Simulation summary

Compound & Symmetry & Method & Result \\
\hline
In4GaSb5 & I-4 & PET-OMat-S (machine-learned potential) & C44 25.61 GPa; isotropic Poisson ratio (VRH) 0.289; Vickers hardness (empirical model) 2.807 GPa; longitudinal sound velocity vl (polycrystalline) 3.412 km s⁻¹; isotropic aggregate VS 1.860 km s⁻¹; Debye temperature ΘD from the average sound velocity 188.5 K \\
TaW₆Ru & P4/mmm, No. 123 & SevenNet-0 (machine-learned potential) & C44 23.92 GPa; isotropic Poisson ratio (VRH) 0.452; longitudinal sound velocity vl (polycrystalline) 4.337 km s⁻¹; isotropic aggregate VS 1.289 km s⁻¹; Debye temperature ΘD from the average sound velocity 173.1 K \\